Calculated properties

At the LAK level, ordered Ta0.25Nb0.75As0.25P0.75 in Cm (remark: doubtful: it includes the strain energy of another functional's geometry) shows an energy of mixing from Nb4AsP3 and Ta4AsP3 in the Cm structure of -0.597 meV/atom.